compound & symmetry & theory & remark & net magnetic moment μ [μB per atom] \\
\hline
2H-tungsten diselenide & - & r²SCAN+D4 & - & 0.00 \\
cubic FeSr₂AsO₆ & Fm3̄m, no. 225 & r2SCAN & - & 0.00 \\
cubic Co₃Fe₃Ge₂ & Pn3̄m, no. 224 & r2SCAN & - & 1.39 \\
monoclinic AlCoCl₅ & C2/c, no. 15 & r²SCAN+U & - & 0.00 \\
cristobalite-type phosphorus oxynitride & I2₁2₁2₁, no. 24 & r2SCAN & - & 0.00 \\
CsHgBO3 & C2/c & r2SCAN & - & 0.00 \\
orthorhombic PbPt₅Re₄ & Cmmm, no. 65 & PBE & - & 0.00 \\
orthorhombic Cu₂Ca₂O₅ & Cmcm, no. 63 & r2SCAN & - & 0.00 \\
tetragonal MnCsF₄ & P4/n, no. 85 & r²SCAN+rVV10 & the magnetic order is undecided & 0.67 \\
tetragonal HfEuO₃ & I4/mcm, no. 140 & r2SCAN & - & 1.40 \\
rhombohedral ZrSiO₄ (zirconium silicate) & R3̄m, no. 166 & r²SCAN+D4 & - & 0.00 \\
Fe2O3·H2O & P2/c & r²SCAN+U+rVV10 & - & 0.00 \\